At the r2SCAN+rVV10 on rev-vdW-DF2 geometries level, an ordered monolayer of the phosphonic acid C7H9O3P (R-PO(OH)2 → RPO3H* + H*, R = benzyl, H* on a surface anion) on bare wurtzite ZnO(10-10) (2.98 molecules per square nanometre, with 1 in the computational cell) (remark: this kind of calculation missed its lab check; such changes were mostly too negative) shows a vacuum level shift ΔE$_{vac}$ on coating, excluding band bending of -0.24 eV.
At the BEEF-vdW on rev-vdW-DF2 geometries level, an ordered monolayer of the phosphonic acid C11H26NO3P (R-PO(OH)2 → RPO3H* + ½ H2, R = 11-aminoundecyl) on bare Cu(111) (3.64 molecules per nm², 1 per cell) (remark: this kind of calculation missed its lab check; such changes were mostly too negative) shows a coating-induced work function change of -1.76 eV.
At the optB88-vdW on rev-vdW-DF2 geometries level, an ordered monolayer of the thiol C6HF5S (R-SH → RS* + H*, R = pentafluorophenyl, H* on a surface anion) on clean alpha-Al$_2$O$_3$ (0001) (3.41 molecules per square nanometre, with 2 in the computational cell) (remark: this kind of calculation missed its lab check; such changes were mostly too negative) shows a vacuum level shift ΔE$_{vac}$ on coating, excluding band bending of 1.60 eV.
At the r2SCAN+rVV10 on rev-vdW-DF2 geometries level, an ordered monolayer of the phosphonic acid C18H39O3P (R-PO(OH)2 → RPO3H* + H*, R = octadecyl, H* on a surface anion) on clean anatase TiO$_2$(101) surface (3.45 molecules per square nanometre, with 2 in the computational cell) (remark: this kind of calculation missed its lab check; such changes were mostly too negative) shows a vacuum level shift ΔE$_{vac}$ on coating, excluding band bending of -1.28 eV.
At the rev-vdW-DF2 level, an ordered monolayer of the phosphonic acid C4H11O3P (R-PO(OH)2 → RPO3H* + H*, R = butyl, H* on a surface anion) on bare monoclinic HfO2(001) (3.79 molecules per nm², 1 per cell) (remark: this kind of calculation missed its lab check; such changes were mostly too negative; includes a rearrangement of the surface) shows a vacuum level shift ΔE$_{vac}$ on coating, excluding band bending of -1.59 eV.
According to r2SCAN+rVV10 on rev-vdW-DF2 geometries, an ordered monolayer of the phosphonic acid C6H7O3P (R-PO(OH)2 → RPO3* + H2, R = phenyl) on unmodified tungsten (110) (3.54 molecules per square nanometre, with 1 in the computational cell) (remark: this kind of calculation missed its lab check; such changes were mostly too negative) has a coating-induced work function change of -1.91 eV.
According to BEEF-vdW on rev-vdW-DF2 geometries, an ordered monolayer of the thiol C11H24S (R-SH → RS* + ½ H2, R = undecyl) on bare (100)-oriented TiN surface (3.2 molecules per square nanometre, with 2 in the computational cell) (remark: this kind of calculation missed its lab check; such changes were mostly too negative) has a coating-induced work function change of 0.84 eV.
According to BEEF-vdW on rev-vdW-DF2 geometries, an ordered monolayer of the alkyne C20H38 (R-C≡CH → RCC* + ½ H2, R = octadecyl) on unmodified gold (111) (3.92 molecules per square nanometre, with 2 in the computational cell) (remark: this kind of calculation missed its lab check; such changes were mostly too negative; without the herringbone reconstruction) has a coating-induced work function change of -1.76 eV.
At the BEEF-vdW on rev-vdW-DF2 geometries level, an ordered monolayer of the carboxylic acid C11H5F17O2 (R-COOH → RCOO* + H*, R = 1H,1H,2H,2H-perfluorodecyl, H* on a surface anion) on pristine ($\bar{1}$11) facet of monoclinic-phase ZrO$_2$ (2.25 molecules per square nanometre, with 1 in the computational cell) (remark: this kind of calculation missed its lab check; such changes were mostly too negative) shows a vacuum level shift ΔE$_{vac}$ on coating, excluding band bending of 0.20 eV.
According to rev-vdW-DF2, an ordered monolayer of the aminosilane C6H17NSi (O-H* + R-SiMe2(NMe2) → O-SiMe2R* + HNMe2, R = ethyl) on hydroxylated α-quartz SiO$_2$(0001) (9.7 geminal silanols/nm²) (3.25 molecules per square nanometre, with 2 in the computational cell) (remark: this kind of calculation missed its lab check; such changes were mostly too negative) has a vacuum level shift ΔE$_{vac}$ on coating, excluding band bending of -1.26 eV.
According to optB88-vdW on rev-vdW-DF2 geometries, an ordered monolayer of the carboxylic acid C9H18O2 (R-COOH → RCOO* + ½ H2, R = octyl) on unmodified tantalum (110) (5.21 molecules per square nanometre, with 2 in the computational cell) (remark: this kind of calculation missed its lab check; such changes were mostly too negative; noisy by about 0.05 eV; a carboxylate has bent over, and binds through its carbon too) has a coating-induced work function change of -1.52 eV.
According to r2SCAN+rVV10 on rev-vdW-DF2 geometries, an ordered monolayer of the thiol C12H23F3S (R-SH → RS* + H*, R = 12,12,12-trifluorododecyl, H* on a surface anion) on pristine (001) facet of monoclinic-phase WO$_3$ (3.69 molecules per square nanometre, with 2 in the computational cell) (remark: this kind of calculation missed its lab check; such changes were mostly too negative; protons moved, so the layer isn't quite the equation's product) has a vacuum level shift ΔE$_{vac}$ on coating, excluding band bending of 0.13 eV.